Simulation summary

Task: estimate the DFT-PBEsol result for ordered MgSn₀.₅Si₀.₅N₂ in I4̄.
Answer: stiffness matrix element C13 131.2 GPa, stiffness matrix element C33 185.5 GPa, stiffness matrix element C44 124.3 GPa, ν_H 0.284, polycrystalline longitudinal sound velocity 7.712 km s⁻¹ and transverse elastic wave velocity in the polycrystal 4.233 km s⁻¹

Q: What does PBE+rVV10L give for Al_W (next to 3 S and 3 Se) in NbW₂S₄Se₂ in Cm (doped with 25% aluminum)?
A: The density of states within about 0.4 eV of the Fermi energy is 0.395 states/eV per atom.

When LiF (Fm-3m) is measured, a = 4.026 Å (cubic, 298 K, asymmetric X-ray film method).
Task: estimate the DFT-PBEsol result for LiF (lithium fluoride) in Fm3̄m.
Answer: lattice constant a 4.008 angstrom

Q: What does GFN1-xTB (tight binding) give for ordered Sn₀.₅Ge₀.₂₅Si₀.₂₅ in Cm?
A: The cell volume per atom is 28 Å3/atom.

Q: What does DFT-PBEsol give for the alpha-quartz-type carbon dioxide(0001) surface (film thickness 4.6 Å)?
A: The mean nearest-neighbour distance is 1.293 angstrom, the extent of the slab's atomic coordinates along the surface normal is 4.591 angstrom and the minimum distance between any two atoms is 1.189 angstrom.

Task: estimate the DFT-PBE result for the (0001) surface of Sc2O3 in R-3c (9.6 Å film).
Answer: surface energy per unit area 1.2 J m⁻²

Q: What does optB88-vdW give for the rhombohedral perovskite BiAlO₃(112̄0) surface (film thickness 10.7 Å)?
A: The ionization potential is 6.1 eV.

Q: What does PBE+D3(BJ) give for a two-dimensional (2D) nanosheet of BiSbSeTe₂?
A: The calculated largest gap near E_F is 0.745 eV and the calculated highest occupied to lowest unoccupied eigenvalue gap is 0.745 eV.